First-principles data

Rb2CdCl4 [I4/mmm] by r²SCAN+rVV10 => nearest neighbours (Cd–Cl) 2.59 Å, nearest neighbours (Rb–Cl) 3.21 Å
tetragonal ordered Hg0.5Zn0.5O [I-42d, #122] by r2SCAN => nearest neighbours (Zn–O) 1.96 Å, nearest neighbours (Hg–O) 2.28 Å